Calculated properties

When NpAl3 in Pm-3m is calculated with PBEsol (remark: not the ground state), the lattice constant a is 4.212 Å, the density is 7.065 g/cm³, the mean distance to the nearest neighbour is 2.979 Å, the shortest distance from Al to its first shell of neighbours is 2.979 Å and the longest distance from Al to its first shell of neighbours is 2.979 Å. Experiment gives NpAl3 (Pm-3m) a = 4.26 Å (AuCu3 type, X-ray diffraction) and a density of 6.817 g/cm³ (X-ray density).
When RhPt2Cu4Ni in I4/mmm (-1.5% biaxial strain in the (001) plane) is calculated with r2SCAN, the lattice constant a is 5.234 Å, the lattice constant c is 7.381 Å, the density is 13.23 g/cm³, the mean distance to the nearest neighbour is 2.613 Å, the shortest distance from Cu to its first shell of neighbours is 2.613 Å and the longest distance from Cu to its first shell of neighbours is 2.617 Å.
When 1T-titanium diselenide in P-3m1 (+0.75% uniaxial strain along [11-20]) is calculated with r²SCAN+D3(BJ), the lattice constant a is 3.540 Å, the lattice constant c is 6.015 Å, the density is 5.212 g/cm³, the mean distance to the nearest neighbour is 2.544 Å, the shortest distance from Se to its first shell of neighbours is 2.544 Å and the longest distance from Se to its first shell of neighbours is 2.551 Å. In experiments on unstrained TiSe2 (1T, P-3m1), a = 3.54, c = 6.01 Å. In experiments on unstrained TiSe2 (hexagonal, P-3m1), the density is 5.26 g/cm³.
We ran r2SCAN on Zr6CN4O in C2 (+3% biaxial strain in the (001) plane) and found that its lattice constant a is 5.811 Å, its lattice constant b is 10.09 Å, its lattice constant c is 5.561 Å, its density is 6.858 g/cm³, its mean distance to the nearest neighbour is 2.276 Å and its shortest distance from C to its first shell of neighbours is 2.256 Å.
We ran r2SCAN on InGaBi2 in C2/m (+1.6% biaxial strain in the (001) plane) and found that its lattice constant a is 7.072 Å, its lattice constant b is 5.516 Å, its lattice constant c is 11.89 Å, its density is 8.633 g/cm³, its mean distance to the nearest neighbour is 2.901 Å and its shortest distance from In to its first shell of neighbours is 2.856 Å.
We ran PBEsol on Fe3PtNi4 in Pmmm (-1% uniaxial strain along [100]) and found that its lattice constant a is 2.529 Å, its lattice constant b is 5.037 Å, its lattice constant c is 7.145 Å, its density is 10.90 g/cm³, its mean distance to the nearest neighbour is 2.487 Å and its shortest distance from Ni to its first shell of neighbours is 2.473 Å.
We ran HSE06+D3 on F (fluorine) in I-43m and found that its lattice constant a is 7.157 Å, its density is 1.377 g/cm³ and its mean distance to the nearest neighbour is 1.388 Å. Experimentally, F2 (solid) has a density of 1.9 g/cm³.
We ran r2SCAN on CrRh2 in I4/mmm and found that its lattice constant a is 2.666 Å, its lattice constant c is 10.97 Å, its density is 10.99 g/cm³ and its mean distance to the nearest neighbour is 2.548 Å.